First-principles data

P42/m PdS(101) on Pm-3m LaAlO3(110)
functional: r2SCAN+rVV10 with HSE06 band edges
valence band discontinuity ΔE_v (positive if higher in PdS): 2.26 eV
conduction band discontinuity ΔE_c (positive if higher in PdS): -1.73 eV

orthorhombic Sc₂Se₃ (001) deposited on cubic Si (110)
functional: r2SCAN+rVV10 with HSE06 band edges
valence band discontinuity ΔE_v (positive if higher in Sc₂Se₃): -0.716 eV
conduction band discontinuity ΔE_c (positive if higher in Sc₂Se₃): -0.583 eV

antifluorite K₂Te (110) deposited on tetragonal AlGaAs₂ (100) [zincblende (110)]
functional: r2SCAN+rVV10 with HSE06 band edges
valence band discontinuity ΔE_v (positive if higher in K₂Te): -1.48 eV
conduction band discontinuity ΔE_c (positive if higher in K₂Te): -0.446 eV

P42/mnm SnO2(100) on I41/amd TiO2(101)
functional: r2SCAN+rVV10 with HSE06 band edges
valence band discontinuity ΔE_v (positive if higher in SnO₂): 0.401 eV
conduction band discontinuity ΔE_c (positive if higher in SnO₂): -0.339 eV

palmierite-type Ba₃V₂O₈ (0001) deposited on rhombohedral Ba₃Nb₂O₈ (0001)
functional: r2SCAN+rVV10 with HSE06 band edges
valence band discontinuity ΔE_v (positive if higher in Ba₃V₂O₈): -0.00779 eV
conduction band discontinuity ΔE_c (positive if higher in Ba₃V₂O₈): -0.856 eV

rock-salt LiF (100) deposited on tetragonal SnO (001)
functional: r2SCAN+rVV10 with HSE06 band edges
valence band discontinuity ΔE_v (positive if higher in LiF): -5.11 eV
conduction band discontinuity ΔE_c (positive if higher in LiF): 6.50 eV

rock-salt KF (100) deposited on tetragonal SrWO₄ (001)
functional: r2SCAN+rVV10 with HSE06 band edges
valence band discontinuity ΔE_v (positive if higher in KF): -1.02 eV
conduction band discontinuity ΔE_c (positive if higher in KF): 1.43 eV

P63mc ZnO(0001)A on P-3m1 HfSe2(0001)
functional: r2SCAN+rVV10 with HSE06 band edges
valence band discontinuity ΔE_v (positive if higher in ZnO): -2.06 eV
conduction band discontinuity ΔE_c (positive if higher in ZnO): -0.539 eV

Pnma CaZrO3(010) on Amm2 KNbO3(100), fit 3
functional: r2SCAN+rVV10 with HSE06 band edges
valence band discontinuity ΔE_v (positive if higher in CaZrO₃): 0.334 eV
conduction band discontinuity ΔE_c (positive if higher in CaZrO₃): 2.68 eV

Fm-3m Li2O(111) on R-3m NiBr2(0001)
functional: r2SCAN+rVV10 with HSE06 band edges
valence band discontinuity ΔE_v (positive if higher in Li₂O): 1.38 eV
conduction band discontinuity ΔE_c (positive if higher in Li₂O): 4.76 eV

perovskite LaLuO₃ (100) deposited on orthorhombic LaInO₃ (100)
functional: r2SCAN+rVV10 with HSE06 band edges
valence band discontinuity ΔE_v (positive if higher in LaLuO₃): -0.156 eV
conduction band discontinuity ΔE_c (positive if higher in LaLuO₃): 2.05 eV

ferroelectric orthorhombic ZrO₂ (100) deposited on 4H SiC (112̄0)
functional: r2SCAN+rVV10 with HSE06 band edges
valence band discontinuity ΔE_v (positive if higher in ZrO₂): -2.91 eV
conduction band discontinuity ΔE_c (positive if higher in ZrO₂): -0.556 eV

cubic BaO (100) deposited on tetragonal BaWO₄ (001)
functional: r2SCAN+rVV10 with HSE06 band edges
valence band discontinuity ΔE_v (positive if higher in BaO): 2.39 eV
conduction band discontinuity ΔE_c (positive if higher in BaO): -0.595 eV

Fm-3m NaCl(100) on P212121 BaSiO3(001)
functional: r2SCAN+rVV10 with HSE06 band edges
valence band discontinuity ΔE_v (positive if higher in NaCl): -0.698 eV
conduction band discontinuity ΔE_c (positive if higher in NaCl): -0.472 eV

cubic BeS (110) deposited on ferroelectric orthorhombic ZrO₂ (100)
functional: r2SCAN+rVV10 with HSE06 band edges
valence band discontinuity ΔE_v (positive if higher in BeS): 1.86 eV
conduction band discontinuity ΔE_c (positive if higher in BeS): 0.437 eV

hexagonal ZnO (0001)A deposited on cubic Si (111), coincidence cell 2
functional: r2SCAN+rVV10 with HSE06 band edges
valence band discontinuity ΔE_v (positive if higher in ZnO): -1.04 eV
conduction band discontinuity ΔE_c (positive if higher in ZnO): 0.362 eV
experiment: the interface of ZnO with Si: valence band offset 3.37 eV (Si's edge is the higher, film, B-doped hydrogenated microcrystalline Si on Al-doped ZnO, corrected for band bending, hard X-ray photoelectron spectroscopy)